Within r2SCAN on r2SCAN+rVV10 geometries, an O atom (bonded to Mo, and to Ga of the surface) of intact adsorbed MoO2Cl2 on bare β-Ga2O3(010) (coverage 0.73 per nm²) (remark: the surface is metastable, as it has a lower form; at best metastable, as a reacted form is lower; less sure, as electrons probably drifted into a level that the hole pulls down) is found to have a Q_Bader of O (final state, incl. core-hole charge) of -0.64 e and an adsorbate Bader electron gain in the core-hole state (overstates charge transfer) of 0.41. Within r2SCAN on r2SCAN+rVV10 geometries, a surface O atom (bonded to H and Zn, and to Al of the adsorbate; 0.2 Å above the adsorbate-free surface's top heavy atom) beside the adsorbed product of the step O-H* + AlMe2(OiPr) → O-AlMe(OiPr)* + CH4 on hydroxylated wurtzite ZnO(10-10) (OH_t 3.0 nm⁻², OH_br 3.0 nm⁻², H₂O 3.0 nm⁻²) (coverage 0.75 per nm²) (remark: the product may have lower forms) is found to have a ground-state Bader charge of O of -1.43 e and a Q_Bader of O (final state, incl. core-hole charge) of -0.85 e. Within r2SCAN, a pair made of a Ge-on-Zr substitution and a La-on-Zr substitution (Ge(Zr)–La(Zr)) in monoclinic zirconia (charge -1) is found to have an O QTAIM charge (single atom, 3.2 Å from the defect centre, lower-valued of 2 site types there) of -1.35 e, a net Bader charge of one oxygen atom located 3.2 Å from the center of the defect, for the higher-valued of 2 kinds of site there of -1.29 e, a Bader partial charge q on one oxygen atom lying 3.3 Å from the defect center of -1.30 e, a mean Bader charge on 2 O atoms at 3.4 Å from the defect centre of -1.31 e, a Bader partial charge q on one oxygen atom lying 3.8 Å from the defect center of -1.34 e and a Bader partial charge q on one oxygen atom lying 4.0 Å from the defect center of -1.36 e. an additional O atom in a-Ti₆₀Ni₄₀ (in one cell, at the highest saddle of the easiest endless path, with nearby atoms Ti 1.88, Ti 1.94, Ti 1.97, Ni 2.17 Å away) was studied in r2SCAN (remark: a learned potential made the glass), where its AIM charge of O equals -1.32 e, its estimated oxygen partial volume v_O equals 7.9 Å3, its change in total magnetic moment of the supercell when O is added equals -0.92 μB and its displacement of the most displaced host atom (Ti) equals 0.32 Å. Within r2SCAN on r2SCAN+rVV10 geometries, a surface O atom (bonded to 2 Hf, and to Hf of the adsorbate; 0.1 Å below the adsorbate-free surface's top heavy atom; one of 2 alike) beside the adsorbed product of the step O-H* + (O)2Hf(NMe2)2* → (O)3Hf(NMe2)* + HNMe2 (earlier: Hf(NMe2)4 binds at O-H and loses NMe2 as HNMe2, then the grafted group loses NMe2 as HNMe2 to another O-H) on hydroxylated (001) face of monoclinic-phase HfO₂ bearing 7.6 bridging OH groups per square nanometer (coverage 0.95 per nm²) (remark: the product may have lower forms) is found to have a ground-state Bader charge of O of -1.29 e, a Q_Bader of O (final state, incl. core-hole charge) of -0.78 e and a CLS_max − CLS_min for O 1s over like atoms (initial state) of 0.20 eV. Within r2SCAN, a pair made of a La-on-Zr substitution and a Ti-on-Hf substitution (La(Zr)–Ti(Hf)) in HfZrO₄ (HZO) (Pc) (polar orthorhombic phase, Hf and Zr in alternate (001) planes, charge -1, atom: O with 2 Hf at 2.10 to 2.23 Å, 1 Zr at 2.17 Å and 1 La at 2.44 Å, 2.4 Å from the defect) is found to have a ground-state Bader charge of O of -1.34 e and a change in O Bader charge relative to the perfect crystal of 0.00 e. Within r2SCAN, a pair made of an Al-on-Ti substitution and an Y-on-Ti substitution (Al(Ti)–Y(Ti)) in anatase (titanium dioxide) (charge 0) is found to have a Bader partial charge q on one oxygen atom lying 0.8 Å from the defect center of -0.81 e, a Bader partial charge q on one oxygen atom lying 2.2 Å from the defect center of -0.71 e, a mean Bader charge on 3 O atoms at 2.6 Å from the defect centre of -1.28 e, a Bader partial charge q on one titanium atom lying 2.8 Å from the defect center of 2.25 e, a mean Bader charge on 2 O atoms at 2.9 Å from the defect centre of -1.20 e and a Bader partial charge q on one oxygen atom lying 3.0 Å from the defect center of -1.19 e. An O atom (in C4H10AlO4; bonded to O and C) of the adsorbed product of the step O-AlMe(OiPr)* + O3 → O-AlMe(OCMe2-OOOH)* (earlier: AlMe2(OiPr) monomer binds at O-H and loses Me as CH4) on hydroxylated α-Al₂O₃(0001) surface with 15.3 bridging OH groups per nm² (coverage 0.73 per nm²) was studied in r2SCAN on r2SCAN+rVV10 geometries (remark: the product may have lower forms; less sure, as electrons probably drifted into a level that the hole pulls down), where its Q_Bader of O (final state, incl. core-hole charge) equals -0.28 e and its adsorbate Bader electron gain in the core-hole state (overstates charge transfer) equals 0.10. Within r2SCAN on r2SCAN+rVV10 geometries, an O atom (bonded to H and C, and to Si of the surface) of intact adsorbed EtOH on bare Si(111), with adatoms and rest atoms (2×2) (coverage 0.65 per nm²) (remark: the real surface's full reconstruction is left out) is found to have a ground-state Bader charge of O of -1.28 e, a Q_Bader of O (final state, incl. core-hole charge) of -1.03 e and an adsorbate Bader electron gain in the core-hole state (overstates charge transfer) of 0.25. Oᵢ migration in Ta₄N₅ (I4/m) (at the highest saddle for diffusion in three dimensions, O next to 3 Ta and 4 N, host N displaced off the lattice sites) was studied in r2SCAN, where its partial charge on oxygen from Bader analysis equals -1.17 e and its QTAIM atomic basin volume of O equals 8.5 Å3. Within r2SCAN on r2SCAN+rVV10 geometries, an O atom (in C9H21O3Ti; bonded to C and Ti, and to Ti of the surface; one of 3 alike) of the adsorbed product of the step Ti(OiPr)4 → Ti(OiPr)3* + OiPr* on pristine TiN(100) (coverage 0.86 per nm²) (remark: not fully relaxed in its magnetic state; the product may have lower forms; the hole is probably overscreened in this small cell) is found to have a Q_Bader of O (final state, incl. core-hole charge) of -0.76 e and an adsorbate Bader electron gain in the core-hole state (overstates charge transfer) of 0.66. Within r2SCAN on r2SCAN+rVV10 geometries, an O atom (bonded to H and C; donating an H bond to O) of intact adsorbed acetic acid on hydroxylated hexagonal La2O3(0001), with 10.0 OH per nm² (coverage 0.83 per nm²) (remark: one of several forms of this termination; the surface is metastable, as it has a lower form; at best metastable, as a reacted form is lower; a bond of the surface opens; a little less sure, as it converged slowly) is found to have a Q_Bader of O (final state, incl. core-hole charge) of -0.75 e and an adsorbate Bader electron gain in the core-hole state (overstates charge transfer) of 0.26.